{"compound": "MgZnS2", "space_group": "Cm", "method": "r2SCAN", "average LO phonon energy [meV]": 46}
{"compound": "CaLaAsS", "space_group": "R3m", "method": "r2SCAN+rVV10 and r2SCAN", "average LO phonon energy [meV]": 32}
{"compound": "tin sulfide Sn3S4", "space_group": "C2/m", "method": "r2SCAN+rVV10 and r2SCAN", "average LO phonon energy [meV]": 25}
{"compound": "aluminum trichloride (AlCl3)", "space_group": "C2/m", "method": "r2SCAN+rVV10 and r2SCAN", "average LO phonon energy [meV]": 49}
{"compound": "TeSe4", "space_group": "Cc", "method": "r2SCAN+rVV10 and r2SCAN", "average LO phonon energy [meV]": 16}
{"compound": "BaZnOTe", "space_group": "P6_3mc", "method": "r2SCAN+rVV10 and r2SCAN", "average LO phonon energy [meV]": 32}
{"compound": "defect chalcopyrite zinc gallium sulfide", "method": "r2SCAN", "average LO phonon energy [meV]": 40}
{"compound": "MgGe(BO3)2", "space_group": "R-3", "method": "r2SCAN", "average LO phonon energy [meV]": 88}